First-principles data

Q: What does r2SCAN give for a FePd3Cu(001) slab in Cmcm (t_film = 7.7 Å)?
A: The density of states within about 0.2 eV of the Fermi level is 0.603 states/eV per atom, the spin polarisation near the Fermi level is -53.57 % and the largest spin moment on one atom is 3.474 μB.

Q: What does mBEEF give for a Heusler VNi2Al(110) slab (t_film = 8.1 Å)?
A: The density of states within about 0.2 eV of the Fermi level is 0.937 states/eV per atom.

Q: What does PBEsol give for an Au3Sb2(10-11) slab in P-3m1 (t_film = 9.5 Å)?
A: The density of states within about 0.2 eV of the Fermi level is 0.438 states/eV per atom.

Task: estimate the r2SCAN+D3(BJ) result for a SrRhZnIn(11-20) slab in R3m (t_film = 8.8 Å).
Answer: density of states within about 0.2 eV of the Fermi level 0.661 states/eV per atom

Task: estimate the PBEsol result for a Pd2Zn3Al2(001) slab in C2/m (t_film = 12.6 Å).
Answer: density of states within about 0.2 eV of the Fermi level 0.375 states/eV per atom

Q: What does r2SCAN give for the (100) surface of FeCoNi3 in I4mm (6.1 Å film)?
A: The density of states within about 0.2 eV of the Fermi level is 0.878 states/eV per atom, the spin polarisation near the Fermi level is -67.72 % and the largest spin moment on one atom is 3.177 μB.

Q: What does r2SCAN give for the (100) surface of Ti2PtSi2 in P4/mbm (15.4 Å film)?
A: The density of states within about 0.2 eV of the Fermi level is 0.625 states/eV per atom.

Q: What does r2SCAN give for an ordered In0.5Al0.5As0.5Sb0.5(100) slab in Pmmn (t_film = 7.5 Å) (remark: doubtful)?
A: The density of states within about 0.2 eV of the Fermi level is 0.417 states/eV per atom.

Task: estimate the rev-vdW-DF2 result for a CsCl-type LiTl(110) slab (t_film = 7.2 Å).
Answer: density of states within about 0.2 eV of the Fermi level 0.480 states/eV per atom

Task: estimate the PBEsol result for a Mg2Pt3Al(010) slab in Cmmm (t_film = 18.5 Å).
Answer: density of states within about 0.2 eV of the Fermi level 0.326 states/eV per atom

Task: estimate the rev-vdW-DF2 result for a WTiSi2C4(11-20) slab in P3m1 (t_film = 4.7 Å).
Answer: density of states within about 0.2 eV of the Fermi level 0.178 states/eV per atom

Q: What does r2SCAN give for a PdAuSn(110) slab in I4mm (t_film = 7.5 Å)?
A: The density of states within about 0.2 eV of the Fermi level is 0.407 states/eV per atom.

Q: What does HSE06 give for Ca2Pd6Sn in P-3m1?
A: The density of states within about 0.2 eV of the Fermi level is 0.290 states/eV per atom.

Task: estimate the PBEsol result for a MgAu3Zn4(010) slab in C2/m (t_film = 5.5 Å).
Answer: density of states within about 0.2 eV of the Fermi level 0.368 states/eV per atom

Task: estimate the BEEF-vdW result for a (110) film of Pd2AgGa (about 8 Å thick, with Cd for the outermost Ag).
Answer: density of states within about 0.2 eV of the Fermi level 0.368 states/eV per atom

Q: What does r2SCAN+SOC give for an Ag3Zn4Al4(100) slab in P-1 (t_film = 9.4 Å)?
A: The density of states within about 0.2 eV of the Fermi level is 0.318 states/eV per atom.

Task: estimate the PBEsol+SOC result for a GdFe2B2(100) slab in I4/mmm (t_film = 5.4 Å).
Answer: density of states within about 0.2 eV of the Fermi level 0.764 states/eV per atom, largest spin moment on one atom 6.717 μB and largest orbital moment on one atom, in size 0.062 μB

Q: What does HISS+SOC give for a ScPdAuZn(110) slab in F-43m (t_film = 13.5 Å)?
A: The density of states within about 0.2 eV of the Fermi level is 0.391 states/eV per atom.

Task: estimate the optB88-vdW result for the (110) surface of Ca5Au4Ge in P4/mmm (10.0 Å film).
Answer: density of states within about 0.2 eV of the Fermi level 0.584 states/eV per atom

Q: What does HSE12 give for LaNiAs2 in P4/nmm?
A: The density of states within about 0.2 eV of the Fermi level is 0.479 states/eV per atom.

Task: estimate the HSE06 result for a Pd6CuGa5(001) slab in P2/m (t_film = 6.1 Å).
Answer: density of states within about 0.2 eV of the Fermi level 0.364 states/eV per atom

Task: estimate the PBEsol result for a Mn3Ru2CoAs3(010) slab in Amm2 (t_film = 16.5 Å).
Answer: density of states within about 0.2 eV of the Fermi level 0.698 states/eV per atom, spin polarisation near the Fermi level -25.79 % and largest spin moment on one atom 3.592 μB

Q: What does r2SCAN give for a (111) thin film of YbPb3 (thickness ~8 Å, Sn replacing the outermost Pb atoms)?
A: The density of states within about 0.2 eV of the Fermi level is 0.785 states/eV per atom.

Q: What does HSE03 give for a Ta3TiC3Si(010) slab in Cm (t_film = 7.6 Å)?
A: The density of states within about 0.2 eV of the Fermi level is 0.381 states/eV per atom.

Task: estimate the HSE06 result for InGaTe in P3m1.
Answer: density of states within about 0.2 eV of the Fermi level 0.280 states/eV per atom and mean Fermi velocity 8.469 10⁵ m/s

Task: estimate the PBEsol result for UCu2As2 in P-3m1.
Answer: density of states within about 0.2 eV of the Fermi level 0.906 states/eV per atom, spin polarisation near the Fermi level 99.52 % and largest spin moment on one atom 1.831 μB

Q: What does r2SCAN+rVV10 give for a CaRh2Al2(100) slab in P4/mbm (t_film = 7.4 Å)?
A: The density of states within about 0.2 eV of the Fermi level is 0.430 states/eV per atom.

Task: estimate the r2SCAN+rVV10 result for PdNi5 in P-3m1.
Answer: density of states within about 0.2 eV of the Fermi level 1.251 states/eV per atom, spin polarisation near the Fermi level -75.28 % and largest spin moment on one atom 0.852 μB

Q: What does r2SCAN+rVV10 give for an orthorhombic perovskite CaCrO3(001) slab (t_film = 10.5 Å) (remark: not the ground state)?
A: The density of states within about 0.2 eV of the Fermi level is 0.404 states/eV per atom, the spin polarisation near the Fermi level is 100 % and the largest spin moment on one atom is 1.991 μB.

Task: estimate the HSEsol result for a MnCoGe(010) slab in Pnma (t_film = 7.4 Å).
Answer: density of states within about 0.2 eV of the Fermi level 0.213 states/eV per atom, spin polarisation near the Fermi level 4.77 % and largest spin moment on one atom 4.134 μB

Q: What does PBEsol give for V3W3N4 in P4mm?
A: The density of states within about 0.2 eV of the Fermi level is 0.448 states/eV per atom, the shear modulus (Hill average) is 190.4 GPa, the Young's modulus (Hill average) is 482.1 GPa, the elastic constant C11 is 576.1 GPa, the elastic constant C12 is 273.2 GPa and the elastic constant C13 is 195.2 GPa.

Q: What does r2SCAN give for a Nb4AlC2As(11-20) slab in P-6m2 (t_film = 6.4 Å)?
A: The density of states within about 0.2 eV of the Fermi level is 0.607 states/eV per atom.